Calculated properties

| Formula | Symmetry | System | Method | Remark | ¹⁷O A-tensor eigenvalue of smallest magnitude [MHz] | Intermediate-magnitude principal value of the ¹⁷O hyperfine tensor [MHz] | Largest-magnitude principal value of the ¹⁷O hyperfine tensor [MHz] | Core-polarisation term of the isotropic ¹⁷O HFCC [MHz] |
|---|---|---|---|---|---|---|---|---|
| α-quartz SiO2 | P3221 | F on O's site next to a vacancy of Si, charge -2, spin 1/2, about C1 symmetry, nucleus: O with 1 Si at 1.60 Å, with the most spin | HSE06 | HSE06, which gave the structure, may spread the hole too far | 24.7 | 27.3 | -272 | 83.7 |